Calculated properties

Within DFT (PBE), Hf3GeO8 [P-42m, no. 111] (lattice fixed to that of Hf3ZrO8) (remark: doubtful) is found to have a hole mass (harmonic mean over directions) of 3.106 m_e.
TaOCl3 [P42/mnm, no. 136] (under 1.5 GPa pressure) was studied in r2SCAN+D3(BJ), where its hole mass (harmonic mean over directions) equals 1.488 m_e.